Simulation summary

We ran r2SCAN on Mo2SiP (space group Imm2) and found that its 4d-projected electron count per Mo site in the occupied bands is 5.5, its occupied Mo 4d band centre relative to EF is -3.13 eV, its 3p-projected electron count per Si site in the occupied bands is 2.6, its occupied Si 3p band centre relative to EF is -3.78 eV, its 3p-projected electron count per P site in the occupied bands is 3.4 and its occupied P 3p band centre relative to EF is -4.83 eV.

We ran r2SCAN on LiYW2O8 (space group P2/c) and found that its elastic tensor component C46 is 15.7 GPa.

When CsScS2 (space group R-3m) is calculated with r2SCAN+rVV10, the dE_g/dP is -36.9 meV/GPa, the calculated V(dE_g/dV) is 1.96 eV, the calculated derivative of the smallest direct gap with respect to ln V is -0.16 eV and the bulk modulus (K) is 52.9 GPa.

We ran r2SCAN on Y3MgAl8 (space group P3m1) and found that its DOS(EF) is 0.55 per eV per atom.